First-principles data

Within r²SCAN on r²SCAN+rVV10 geometries, a substrate-free ZrO2 film with a thickness of 2 cation layers, cut parallel to the (100) plane of the polar Pca21 crystal (polar axis [001], H2O-covered surfaces (2 H2O/26 Å² each)) (remark: the same calculation in r2SCAN+rVV10 missed its lab check) is found to have a surface energy γ (mean of both faces, relative to the crystal and free H2O at 0 K) of -0.13 J/m².
a vacuum-separated Hf0.5Zr0.5O2 (-111) slab containing 8 cation layers and constructed from the monoclinic structure (space group P21/c) (Hf and Zr occupying alternate planes, relaxed in-plane cell vectors, as-cleaved areas used, adsorbate-free) was studied in r²SCAN+rVV10 (remark: not checked against measurements), where its surface energy γ (mean of both faces) equals 1.41 J/m², its relative energy ΔE referenced to monoclinic P21/c bulk equals 241.7 meV per cation and its vacuum-level difference ΔE_vac between the two sides (absolute value) equals 0.05 eV.
a substrate-free HfO2 film with a thickness of 5 cation layers, cut parallel to the (111) plane of the polar Pca21 crystal (Ps along c, 1 × (Cl⁻ on the + face, H⁺ on the − face) adsorbed per cell of area 45 Å²) was studied in LDA on r²SCAN+rVV10 geometries (remark: not checked against measurements), where its surface energy γ (mean of both faces, relative to the crystal and free HCl at 0 K) equals 1.12 J/m², its excess energy over the bulk monoclinic (P21/c) polymorph and free HCl molecules at 0 K equals 364.0 meV per cation, its parent bulk phase energy with the monoclinic (P21/c) bulk set to zero equals 48.6 meV per cation and its E(products) − E(reactants) per pair of charges put on the faces when the bare slab takes up HCl equals -3.048 eV.